First-principles data

- trigonal BiMoBaO6 (P312, No. 149): r2SCAN N(E) within ~0.2 eV of EF 0.287 states/eV per atom
- cubic AuLa2 (Fm-3m, No. 225): r2SCAN+SOC N(E) within ~0.2 eV of EF 1.536 states/eV per atom
- NiSbTe (P3m1): r2SCAN+rVV10 N(E) within ~0.2 eV of EF 0.363 states/eV per atom, Fermi velocity averaged over the Fermi surface 8.207 10⁵ m/s
- TaAlN (P4/nmm): r2SCAN-L N(E) within ~0.2 eV of EF 0.412 states/eV per atom
- orthorhombic CuSr2O3 (Immm, No. 71), -2% biaxial strain in the (010) plane: LDA N(E) within ~0.2 eV of EF 0.109 states/eV per atom, strain energy 8.538 meV atom⁻¹, average in-plane normal stress (+ tensile, − compressive) -5.199 GPa
- hexagonal AlNi2Ti (P6_3/mmc, No. 194): PBEsol N(E) within ~0.2 eV of EF 0.708 states/eV per atom, Hill shear modulus 66.32 GPa, Young's modulus (Voigt–Reuss–Hill average) 176.2 GPa, elastic stiffness constant C11 291.8 GPa, elastic stiffness constant C12 115.1 GPa, elastic stiffness constant C13 109.5 GPa; vs expt.: AlNi2Ti (phase not stated): Young's modulus 262.3 GPa (reaction phase in brazed joint, nanoindentation)
- hexagonal CuPdLa2Ge2 (P-6m2, No. 187), +2.4% uniaxial strain along [1-100]: PBEsol N(E) within ~0.2 eV of EF 0.718 states/eV per atom, strain energy 4.013 meV atom⁻¹, uniaxial stress σ (positive in tension) 2.407 GPa
- tetragonal Hf2Nb2GeSi (P4mm, No. 99), on the lattice of Nb2Ti2GeSi: r2SCAN N(E) within ~0.2 eV of EF 0.542 states/eV per atom
- InB4As2P3 (R3m): HSE06 N(E) within ~0.2 eV of EF 0.120 states/eV per atom
- cubic Lu3MgO (Pm-3m, No. 221): HSE06 (remark: doubtful) N(E) within ~0.2 eV of EF 0.391 states/eV per atom
- tetragonal Cu2AgI4 (P-42m, No. 111): PBEsol+D3(BJ) N(E) within ~0.2 eV of EF 0.822 states/eV per atom
- orthorhombic Ga2RhMg3 (Immm, No. 71), +2% uniaxial strain along [100]: PBEsol N(E) within ~0.2 eV of EF 0.455 states/eV per atom, strain energy 0.625 meV atom⁻¹, uniaxial stress σ (positive in tension) 0.509 GPa
- tetragonal In2Rh2LaB (P4/mmm, No. 123), on the lattice of LaCo2In2B: vdW-DF-cx N(E) within ~0.2 eV of EF 0.830 states/eV per atom
- CaLa2GeO (P4/mmm): PBEsol N(E) within ~0.2 eV of EF 0.819 states/eV per atom, Hill shear modulus 35.86 GPa, Young's modulus (Voigt–Reuss–Hill average) 92.64 GPa, elastic stiffness constant C11 145.5 GPa, elastic stiffness constant C12 31.76 GPa, elastic stiffness constant C13 48.02 GPa
- trigonal In2AgAuCo (P3m1, No. 156): r2SCAN N(E) within ~0.2 eV of EF 0.431 states/eV per atom, spin polarization around the Fermi energy -22.92 %, maximum site-projected spin moment 1.698 μB
- Sm2O2S (P-3m1): LDA N(E) within ~0.2 eV of EF 3.235 states/eV per atom, spin polarization around the Fermi energy 100 %, maximum site-projected spin moment 5.109 μB
- tetragonal CuCaGeSi2 (I4mm, No. 107), on the lattice of CaPtGeSi2: HSE06 N(E) within ~0.2 eV of EF 0.177 states/eV per atom
- WV2C2 (R-3m): HSE06 N(E) within ~0.2 eV of EF 0.566 states/eV per atom, Hill shear modulus 145.0 GPa, Young's modulus (Voigt–Reuss–Hill average) 371.6 GPa, elastic stiffness constant C11 539.1 GPa, elastic stiffness constant C12 143.4 GPa, elastic stiffness constant C13 176.3 GPa
- hexagonal RhTiGe (P-62m, No. 189): LAK N(E) within ~0.2 eV of EF 0.768 states/eV per atom
- tetragonal Sn2YLi (I4/mmm, No. 139): optB88-vdW N(E) within ~0.2 eV of EF 0.351 states/eV per atom, Fermi velocity averaged over the Fermi surface 6.131 10⁵ m/s
- CuAuSn8 (C222): HSE06 N(E) within ~0.2 eV of EF 0.402 states/eV per atom
- trigonal Sn2NiAuPd (P3m1, No. 156), -0.5% biaxial strain in the (10-10) plane: SCAN N(E) within ~0.2 eV of EF 0.380 states/eV per atom
- monoclinic Na2Te5 (C2/m, No. 12): PBEsol N(E) within ~0.2 eV of EF 0.145 states/eV per atom
- tetragonal Zn2GaZr (I4/mmm, No. 139), on the lattice of ZrGaAl2: LDA N(E) within ~0.2 eV of EF 0.740 states/eV per atom, Fermi velocity averaged over the Fermi surface 4.535 10⁵ m/s
- rhombohedral InNb2C (R3m, No. 160): r2SCAN N(E) within ~0.2 eV of EF 0.417 states/eV per atom, Fermi velocity averaged over the Fermi surface 4.619 10⁵ m/s
- tetragonal RuTi3CN3 (P4mm, No. 99): HISS N(E) within ~0.2 eV of EF 0.147 states/eV per atom
- Sn3Ge4C (P3m1), +1% uniaxial strain along [0001]: revTPSS (remark: doubtful) N(E) within ~0.2 eV of EF 0.139 states/eV per atom
- hexagonal AlNb4TiC2 (P-6m2, No. 187): HSE06 N(E) within ~0.2 eV of EF 0.560 states/eV per atom
- tetragonal Zn3CaGe (I4mm, No. 107): HSE06 N(E) within ~0.2 eV of EF 0.244 states/eV per atom
- B2 MnNi (Pm-3m, No. 221), -1.6% uniaxial strain along [110]: r2SCAN+SOC N(E) within ~0.2 eV of EF 0.480 states/eV per atom, maximum site-projected spin moment 3.832 μB, highest atom-resolved orbital moment mL in absolute value 0.048 μB
- Ba2ZnCuAl6 (R-3m): HSE06 N(E) within ~0.2 eV of EF 0.439 states/eV per atom
- InZr2N MAX phase, +2% biaxial strain in the (11-20) plane: optB86b-vdW N(E) within ~0.2 eV of EF 0.428 states/eV per atom